r2SCAN meta-GGA gives Sb migration by the vacancy mechanism in NbSi2 (P6222) (on Si's site, paired with a vacancy of Si) a q_Bader(Sb) at the transition state of -0.41 e, a transition-state antimony magnetic moment of 0 Bohr magnetons, a saddle-point relaxation volume of 10.4 Å^3, a minimum Sb-Nb distance at the transition state of 2.67 Å and a minimum Sb-Si distance at the transition state of 2.69 Å.
r2SCAN meta-GGA predicts that the Sb_{Ge}-Si_{Ge} complex in argutite (GeO2) (charge +1, atom: Sb with 6 O at 1.95 to 1.96 Å, part of the defect) has a net Bader charge on Sb in the ground state of 3.13 e.